Simulation summary

Task: estimate the rev-vdW-DF2 result for Cl–H bond cleavage (HCl* → Cl* + H*) on the Si termination of hexagonal MoSi2(10-11).
Answer: chlorine-hydrogen distance in the activated complex (bond being broken) 1.50 angstrom, TS imaginary mode frequency with a frozen slab (absolute value) 391 1/cm, total net Bader charge of the adsorbed species in the TS geometry -0.24 e and ZPE difference between transition state and initial state -0.08 eV